Simulation summary

Calculations on an In atom (with a share of the trapped electrons; neighbours O at 2.07, 2.15 and 2.27 Å; nearest metal In at 2.75 Å; 3.99 Å from the defect) at interstitial H (charge -1; as a hydroxyl; nearest metals In at 2.6 Å, In at 2.7 Å, In at 2.7 Å, In at 2.9 Å and In at 2.9 Å) in In2O3 (amorphous) with r²SCAN (remark: not checked against measurements; a learned potential made the glass; metals trap two of the electrons, and in HSE06 such forms are almost never as stable as charge +1; includes a lasting rearrangement of the glass; without the cell's charged background, about 0.2 eV higher per unit of positive charge; with the core hole its sign may differ) yield an In 1s XPS binding energy shift (initial-state approximation) referenced to the mean of all In sites in the defect-free film of 0.43 eV and an In 1s binding energy shift in the initial-state approximation, relative to the same atom without the defect of 0.20 eV.
With LC-ωPBE-D3(BJ)/SMD//B3LYP-D4, we obtain for OH⁻ attack on a Hf(OH)3-OHf(OH)3 cluster representing HfO2 with Hf–O bond rupture in aqueous medium (4 more waters included explicitly, 1 mol dm⁻³ etchant, proceeds by hydrolysis) (remark: this method missed its lab check; the metal has fewer neighbors than in many solids, so may react far more easily than its film; the metal may hold too few waters; ωB97M-V's barriers on metals are below measured ones; forms with a further bridge, which can be much lower, were left out) a lg(k/s⁻¹) per bond from Eyring theory at 25 °C and c(etchant) = 1 mol/L of 2.5.